Simulation summary

OH-covered m-ZrO2(001) with 7.5 nm⁻² bridge-bonded OH, after one-for-one Cl-for-OH exchange of 3.7 OH nm⁻², simulation cell with a 1.07 nm² cross-section parallel to the surface / r2SCAN+rVV10 (remark: from a provisional projection) / mean Cl-Zr ICOHP for added Cl bonded to 2 Zr -2.75 eV / mean Cl-Zr bond order (ICOBI) for added Cl bonded to 2 Zr 0.45